DFT results

Calculations on the BaPtAuSn₂(101) surface in P4/nmm, #129 with r2SCAN (remark: perhaps lowered by a distortion) yield a surface energy of 0.79 J m-2.
With r2SCAN, we obtain for Zr3O in R-3c an E_form of -1.52 eV per atom.